DFT results

triclinic KLi3GeO4 (P-1), -1.5% (001) biaxial strain | PBE+D3 | theoretical energy band gap 3.8 eV
rhombohedral Pb5SSe2Te2 (R3m), +1.2% (0001) biaxial strain | HSE | theoretical energy band gap 0.8 eV
rock-salt YAs (Fm-3m), external pressure of 4.5 GPa | GGA-PBE | theoretical energy band gap 0.0 eV
orthorhombic Ga2AlSb3 (gallium aluminum antimonide) (Imm2), external pressure of 1.5 GPa | PBE+D3(BJ) | theoretical energy band gap 0.6 eV
cubic PbTiO3 | HSE | theoretical energy band gap 2.6 eV
AlBN2 (Pmc21), +3% uniaxial strain along [100] | HSE06@PBE | theoretical energy band gap 5.8 eV
orthorhombic Hf3ZrO8 (hafnium zirconium oxide) (Amm2) | GGA-PBEsol | theoretical energy band gap 4.4 eV
trigonal SrNbAsO6 (P312) | HSE06@PBE | theoretical energy band gap 4.1 eV
monoclinic CoPt2RuSi4 (cobalt platinum ruthenium silicide) (Pm) | GGA-PBEsol | theoretical energy band gap 0.0 eV
zinc-blende GaN, external pressure of 4.5 GPa | PBE0 | theoretical energy band gap 3.7 eV [measured: GaN (zincblende, F-43m) at ambient pressure: band gap 3.3 eV (0 K)]
hexagonal ZnTe (zinc telluride) (P6_3mc) | HSE06@PBE | theoretical energy band gap 2.2 eV [measured: ZnTe (cubic, F-43m): band gap 2.28 eV (300 K, direct)]
rorisite (CaFCl) (P4/nmm) | HSE06@PBE | theoretical energy band gap 7.4 eV
cubic Sr2GaVO6 (strontium gallium vanadium oxide) (Fm-3m) | HSE | theoretical energy band gap 2.8 eV
cubic ZnAlC (zinc aluminum carbide) (F-43m) | GGA-PBE | theoretical energy band gap 0.0 eV
tetragonal Mg4SeTe3 (P-4m2) | GGA-PBEsol | theoretical energy band gap 2.1 eV
K2CdF2Cl2 (P4/mmm) | HSE06@PBE | theoretical energy band gap 4.9 eV